r²SCAN+rVV10 with HSE06 band edges predicts that an orthorhombic LaAsTe (001)/tetragonal PbClF (001) junction has a VBO (LaAsTe relative to PbClF) of 3.36 eV and a CBO (LaAsTe relative to PbClF) of -0.475 eV.

r²SCAN+rVV10 with HSE06 band edges predicts that I41/amd ScVO4(110) on P63/mmc Na3As(10-10) has a VBO (ScVO4 relative to Na3As) of -3.56 eV and a CBO (ScVO4 relative to Na3As) of -0.141 eV.

r²SCAN+rVV10 predicts that a film of tetragonal TeO2 (110) on trigonal Sm2O2S (0001) has an interface separation energy of 0.763 J m⁻², a shortest interfacial contact distance of 2.19 Å and an interface dipole of 0.0590 eV.

r²SCAN+rVV10 with HSE06 band edges predicts that a spinel MgSc2S4 (100)/chalcopyrite CaGeN2 (001) junction has a VBO (MgSc2S4 relative to CaGeN2) of 0.248 eV and a CBO (MgSc2S4 relative to CaGeN2) of -1.15 eV.